Formula & Space group & Case & Method & Remark & Result \\
\hline
MgScHf & - & (100) surface slab, ~8 Å thick, outermost Mg replaced by In & PBEsol & - & E$_{vac}$ − E$_F$ 3.45 eV \\
Li$_2$Al$_2$SeTe$_3$ & C2 & - & DD-PBE0 & - & calculated energy gap 3.27 eV \\
paramontroseite vanadium dioxide & - & (100) surface, 13.9 Å thick film & HSE06 & doubtful: it includes the strain energy of another functional's geometry & specific surface energy 0.61 J m⁻² \\
Ir$_3$S$_2$Te$_4$ & C2/m & - & r2SCAN & - & average DOS within approximately ±0.4 eV of the Fermi level 0.197 states/eV per atom \\
H$_6$CdI$_2$C$_2$N$_2$O$_2$ & P-1 & neutral Ar in an interstitial position (Ar$_{i}$), 30 atoms/cell & HSE06+D3 & - & calculated largest energy gap near the Fermi level 4.174 eV; calculated highest occupied to lowest unoccupied eigenvalue gap 4.174 eV \\
Zr$_2$VS$_4$Te$_2$ & Cm & neutral H in an interstitial position (H$_{i}$), 27-atom cell, chemical potentials of the pure elements & rVV10 & - & formation energy E$_f$ -0.08 eV \\
In$_2$SnBr$_2$I$_2$ & P-1 & - & HSE06 & - & calculated largest energy gap near the Fermi level 1.577 eV; calculated highest occupied to lowest unoccupied eigenvalue gap 1.577 eV \\
calcium nitride hydride & Fd-3m & neutral interstitial H (H$_{i}$), 32 atoms/cell & LDA & - & cell spin magnetic moment 0.994 μ_B; highest spin moment of any atom 0.103 μ_B \\